Computed values

## MgGa2N2 [R-3m]
r2SCAN results
shear modulus: 108 GPa
Young's modulus: 262 GPa

## MnNi3Ge2 [P6_3/mmc]
r2SCAN results
formation energy: -0.27 eV/atom

## orthorhombic calcium hafnium oxide
DD-r²SCANH with spin-orbit coupling results
excess of the least direct gap over the band gap by DD-r2SCANH: 0.00 eV

## orthorhombic strontium zirconium trioxide [Pnma]
HSE06 results
theoretical least direct gap: 5.36 eV
theoretical band gap with spin-orbit coupling: 5.32 eV
density: 5.46 g/cm³
energy above competing phases: -35 meV/atom
lab value: density = 5.48 g/cm³

## ZnAlSbTe [R3m]
r²SCANh results
theoretical least direct gap: 2.15 eV
theoretical band gap with spin-orbit coupling: 1.92 eV
density: 4.91 g/cm³
energy above competing phases: 11 meV/atom

## Y4Hf3O12 [P-1]
r2SCAN results
formation energy: -3.88 eV/atom

## Ti3CSe [Cmcm]
r2SCAN results
phonon-limited resistivity at 300 K along the best direction in r2SCAN, with any correction for spin-orbit coupling: 52.32 μΩ cm

## Zr3SiC2 [P63/mmc], (10-10) surface
r2SCAN results
work function: 3.20 eV

## CuAl2Se4 [I-42m]
r²SCAN+rVV10 results
bulk modulus: 47 GPa

## Gd2W4O15 [P2_1/c]
r²SCAN+U results
remark: without scattering by spins
lattice thermal conductivity along a at 300 K by the Boltzmann equation in r2SCAN+U: 1.17 W/(m K)
lattice thermal conductivity along b at 300 K by the Boltzmann equation in r2SCAN+U: 1.14 W/(m K)
lattice thermal conductivity along c at 300 K by the Boltzmann equation in r2SCAN+U: 0.83 W/(m K)
lattice thermal conductivity in its best direction at 300 K by the Boltzmann equation in r2SCAN+U: 1.17 W/(m K)
mean lattice thermal conductivity with one isotope of each element at 300 K by the Boltzmann equation in r2SCAN+U: 1.04 W/(m K)

## Cr2UO6 [P-31m]
HSE06 results
theoretical band gap: 2.74 eV

## Ba2Pd7 [R-3m]
r2SCAN results
product of λ and the phonons' mean square energy in r2SCAN, with any correction for spin-orbit coupling: 41 meV²
logarithmic mean energy of the phonons that couple: 8.2 meV